InVP2Br2 (space group P-6m2, hexagonal), -2% strain applied along the [1-100] axis by LDA → N(E) within ~0.2 eV of EF 0.533 states/eV per atom, strain energy 1.565 meV/atom, applied uniaxial stress (σ > 0 for tension) -1.141 GPa
ScTaB4 (space group Pmmm), on the lattice of ScVB4 by PBE → N(E) within ~0.2 eV of EF 0.107 states/eV per atom
ordered Zr0.5Ti0.5VN2 (space group P2/m, monoclinic), ε_biax = +2.4% in the (001) plane by SCAN (remark: doubtful) → N(E) within ~0.2 eV of EF 0.556 states/eV per atom
ordered TaGe0.5Sn0.5 (space group P3m1, trigonal) by r²SCAN → N(E) within ~0.2 eV of EF 0.424 states/eV per atom, average vF 5.310 10⁵ m/s
La3Al (space group Pm-3m, cubic) by PBEsol → N(E) within ~0.2 eV of EF 1.234 states/eV per atom
TiMo2CN2 (space group P-3m1, trigonal) by vdW-DF-cx → N(E) within ~0.2 eV of EF 0.482 states/eV per atom
VWS3Te (space group P3m1, trigonal) by r²SCAN → N(E) within ~0.2 eV of EF 0.272 states/eV per atom, spin polarization near EF -62.48 %, max. atomic spin moment ms 0.931 μB
CSi7 (space group R3) by PBE → N(E) within ~0.2 eV of EF 0.126 states/eV per atom
Hf2InC MAX phase by PBE → N(E) within ~0.2 eV of EF 0.251 states/eV per atom
CuAlAsI (space group R3m, rhombohedral), cell parameters taken from CuAlAsBr by PBE+D3(BJ) → N(E) within ~0.2 eV of EF 0.331 states/eV per atom, average vF 8.092 10⁵ m/s
Hf6BiSb (space group P-6m2, hexagonal), cell parameters taken from Sc6BiSb by LDA (remark: doubtful: the average over energy may be far from the value at the Fermi level itself, and can even change the other way) → N(E) within ~0.2 eV of EF 1.241 states/eV per atom
IrCo2NiAl4 (space group Pmmm), -2.25% biaxial strain in the (001) plane by PBE → N(E) within ~0.2 eV of EF 0.415 states/eV per atom, spin polarization near EF 12.45 %, max. atomic spin moment ms 0.385 μB